First-principles data

When Y3BiCu4W8O32 in C2 is calculated with hybrid DFT (HSE06), the ΔE_f is -2.15 eV per atom.